| Crystal | Symmetry | Case | Theory | Result |
|---|---|---|---|---|
| Ga1 N1 | - | Si_Ga–Fe_Ga center, charge 0, C1 symmetry, local vibrational mode: the 6th highest of 8, in a phonon gap | r2SCAN | fraction of the mode's kinetic energy localized on the defect's Si atom 0.42; normalized kinetic energy distribution (KED) weight in the mode for a neighboring N atom 1.74 Å away from the defect's Si 0.09; kinetic energy distribution (KED) fraction for the most strongly contributing of 3 N atoms located 1.79 Å from the defect Si 0.09; kinetic energy distribution (KED) fraction for one gallium atom in the vicinity of the defect 0.07; mode kinetic energy fraction on N at 1.79 Å from the defect Si atom (2nd highest value among 3 such neighbors) 0.06; fraction of the mode's kinetic energy on an N atom 1.79 Å from the defect's Si (3rd largest fraction among 3 such atoms) 0.05 |
| 4H-SiC | P63mc | C on Si's site next to Ga on Si's site, 4H polytype, charge 0, Cs symmetry, local vibrational mode: the highest of 3, mostly of atoms other than the defect's C, in a phonon gap | r2SCAN | kinetic-energy fraction of the mode carried by the higher-contributing of 2 C atoms 1.68 Å from the defect's C 0.24; E_kin(atom)/E_kin(mode) for C at 1.68 Å from the defect C (smaller ratio of 2 such atoms) 0.15; squared amplitude of the mode's normalized mass-weighted eigenvector on one C atom 1.69 Å from the defect's C 0.14; fraction of the mode's kinetic energy localized on the defect's C atom 0.07; squared amplitude of the mode's normalized mass-weighted eigenvector on one C atom 1.61 Å from the defect's C 0.03 |